DFT results

1. monoclinic GaCrS3 (C2/c, no. 15): r2SCAN Ga–S nearest-neighbor distance 2.25 Å, Cr–S nearest-neighbor distance 2.37 Å
2. monoclinic Ba2AgPuO6 (C2/m, no. 12): r2SCAN+U Pu–O nearest-neighbor distance 2.01 Å, Ag–O nearest-neighbor distance 2.36 Å, Ba–O nearest-neighbor distance 2.68 Å
3. tetragonal Sn2AsSe (I4_1/amd, no. 141): r2SCAN+rVV10 Sn–As nearest-neighbor distance 2.85 Å, Sn–Se nearest-neighbor distance 2.90 Å
4. Sr2Ca2Mg (I4/mmm): r2SCAN Sr–Mg nearest-neighbor distance 3.61 Å, shortest Ca–Ca distance 3.90 Å
5. Ca3Y2Sb3O14 (C2/m): r2SCAN Sb–O nearest-neighbor distance 1.95 Å, Ca–O nearest-neighbor distance 2.20 Å, Y–O nearest-neighbor distance 2.26 Å
6. SrTa2V2O11 (Cm): r2SCAN V–O nearest-neighbor distance 1.63 Å, Ta–O nearest-neighbor distance 1.90 Å, Sr–O nearest-neighbor distance 2.58 Å
7. orthorhombic Au8Sn (Immm, no. 71): r2SCAN shortest Au–Au distance 2.90 Å, Au–Sn nearest-neighbor distance 2.94 Å
8. AgAuZn4 (C2/m): r2SCAN shortest Zn–Zn distance 2.65 Å, Au–Zn nearest-neighbor distance 2.76 Å, Ag–Zn nearest-neighbor distance 2.77 Å